Calculated properties

| Compound | Case | Functional | Remark | E_init relative to the neutral dangling bond, gas-phase H2 and a separate hole at the 4H-SiC VBM [eV] |
|---|---|---|---|---|
| a C dangling bond (backed by three Si) near the interface of SiO2 on the polar faces of 4H-SiC | 0.8 Å into the 4H-SiC from interface 2, the C face, (000-1), of 4H-SiC against SiO2, total charge +1, reaction: among the atoms of C-H + H in a bond of the channel, a step that breaks C-H and Si-H and forms C-H and C-Si | hybrid DFT (HSE06) | one path at one site in one model; this method missed its lab check | -2.02 |